[ωB97X-D3(BJ)] gas-phase oxygen transfer Cu(acac) + N2O → CuO(acac) + N2, acac: acetylacetonate: Hirshfeld atomic charge on copper in reactant 1 = 0.41 e, length of the reacting N–O bond in the second reactant = 1.18 Å, Mayer bond index for the N-O bond that reacts in the second reactant = 1.74, Hirshfeld stockholder charge on the N atom where the second reactant reacts = 0.22 e